Within r2SCAN+rVV10, an individual Au adatom on Co(0001) at +1.5% (tensile) in-plane biaxial strain (remark: not checked against measurements) is found to have a minimum activation energy for surface diffusion by hopping of 0.104 eV. a Zr monomer on Ir(100) was studied in RPBE (remark: the same calculation in r2SCAN+rVV10 missed its lab check on barriers), where its minimum activation energy for surface diffusion by hopping equals 1.000 eV and its Ea (exchange mechanism, adatom with surface atom) equals 1.474 eV. an isolated W adatom on Cu(111) whose top layer contains Ga at a fraction of 1/4 was studied in r2SCAN+rVV10 (remark: not checked against measurements; functionals disagree on its spin; the added element's arrangement is assumed), where its minimum activation energy for surface diffusion by hopping equals 0.123 eV and its Ea (exchange mechanism, adatom with surface atom) equals 0.597 eV. an isolated Co adatom on Ta(110) whose top layer contains Zn at a fraction of 1/4 was studied in DFT (PBEsol) (remark: not checked against measurements; functionals disagree on its spin; the added element's arrangement is assumed), where its minimum activation energy for surface diffusion by hopping equals 0.953 eV and its Ea (exchange mechanism, adatom with surface atom) equals 0.728 eV. Within DFT (PBEsol), a single Ge adatom on bare InP(110) (remark: the same calculation in r2SCAN+rVV10 missed its lab check on barriers) is found to have a minimum activation energy for surface diffusion by hopping of 0.497 eV and a surface migration energy by the hopping mechanism, second easiest direction of 0.702 eV. a Rh monomer on Au(111) was studied in DFT (PBEsol) (remark: the same calculation in r2SCAN+rVV10 missed its lab check on barriers; functionals disagree on its spin), where its minimum activation energy for surface diffusion by hopping equals 0.144 eV. Within r2SCAN+rVV10, one adsorbed V atom on an Al(100) substrate (remark: this method missed its lab check on barriers) is found to have a minimum activation energy for surface diffusion by hopping of 0.848 eV and an Ea (exchange mechanism, adatom with surface atom) of 0.460 eV. Within DFT (PBEsol), a C monomer on Nb(110) (remark: the same calculation in r2SCAN+rVV10 missed its lab check on barriers; the adatom is metastable, as it's lower once it enters or rearranges the surface; it may sink or react before it hops) is found to have a minimum activation energy for surface diffusion by hopping of 1.815 eV. Within r2SCAN+rVV10, a single Ir adatom on monolayer WS2 (remark: this method missed its lab check on barriers) is found to have a minimum activation energy for surface diffusion by hopping of 1.061 eV. Within rev-vdW-DF2, a single Au adatom on bare InAs(110) (remark: the same calculation in r2SCAN+rVV10 missed its lab check on barriers; the adatom is metastable, as it's lower once it enters or rearranges the surface) is found to have a minimum activation energy for surface diffusion by hopping of 0.058 eV. Within RPBE, a P monomer on Zr(0001) (remark: the same calculation in r2SCAN+rVV10 missed its lab check on barriers; the program warned about an electronic state; the slab's magnetism may be an artefact) is found to have a minimum activation energy for surface diffusion by hopping of 0.150 eV.